DFT results

| compound | symmetry | case | lab value | method | electron affinity χ [eV] |
|---|---|---|---|---|---|
| (110) α-CuInSe$_{2}$ surface | - | 4.1 Å thick film | CuInSe2 (I-42d): electron affinity 4.58 eV | LDA | 4.13 |
| Al4C2Si | - | (11-20) film, about 7 Å thick (on the ordered crystal's own axes) | - | GGA-PBE | 3.84 |
| GeBiInSe4 | - | sheet | - | HSE | 4.85 |
| (11$\bar{2}$0) ordered NaTa$_{0.5}$Nb$_{0.5}$O$_{3}$ surface | R$\bar{3}$ | 11.0 Å thick film | - | GGA-PBEsol | 3.73 |
| (001) LiNbO$_{3}$ surface | C2/c | 4.9 Å thick film | LiNbO3 (R3c): electron affinity 1.5 eV | r²SCAN+D3(BJ)-ATM | 3.13 |
| (10$\bar{1}$0) ordered Si$_{0.5}$Sn$_{0.5}$ surface | P6$_{3}$mc | H-terminated 7.3 Å slab | - | GGA-PBEsol | 3.64 |
| (11$\bar{2}$0) lonsdaleite Ge surface | - | H-terminated 6.0 Å slab | - | GGA-PBE | 2.74 |
| (001) PbHfO$_{3}$ surface | Pnma | 8.7 Å thick film | - | GGA-PBEsol | 3.48 |